* InGaZnO4 (amorphous, low density, 5.24 g/cm³), O atom (bonded to 2 Ga and 2 Zn; 3.78 Å from the defect) at an O vacancy holding one H (charge -1; as H on metal; the missing O was bonded to 2 In and 2 Zn; nearest metals In at 1.7 Å, Zn at 1.8 Å, In at 2.1 Å, Zn at 2.3 Å and Ga at 3.4 Å): HSE06 on r2SCAN geometries (remark: such values missed their lab check; a learned potential made the glass; it may ionize in a larger cell; metals trap two of the electrons, and in HSE06 such forms are almost never as stable as charge +1) quadrupole coupling C_Q of ¹⁷O -3.15 MHz
* amorphous SiO2 surface with an OH density of 4.1 nm⁻², reaction [C2H3O2]* + Mo(C6H6)2 → [C2H3O2]Mo(C6H6)* + C6H6 at a full inhibitor layer of acetic acid (bound by AcOH + OH* → C2H3O2* + H2O; 3.4 per nm²), less one molecule per cell,, 1.45 nm² cell, gas at 10 Pa: transition-state theory on optB88-vdW//r2SCAN+rVV10 (remark: not checked against measurements; a structure isn't fully relaxed; from a constrained structure, not a true saddle; one patch of a glass that a learned potential made; the slab has a lower form; with estimated vibrations) log10 of the net rate per site in s⁻¹, ignoring competing reactions (150 °C) -10.3, log10 of the net rate per site in s⁻¹, ignoring competing reactions (250 °C) -8.4, log10 of the net rate per site in s⁻¹, ignoring competing reactions (350 °C) -7.1